Simulation summary

According to the RPA on a reaction (on r2SCAN's orbitals), yttrium thiophosphate in P-1, #2 has an energy to give off solid S by the RPA of 0.49 eV per S atom.
At the the RPA on a reaction (on r2SCAN's orbitals) level, LiKS in P4/nmm, #129 shows an energy to give off solid S by the RPA of 4.08 eV per S atom.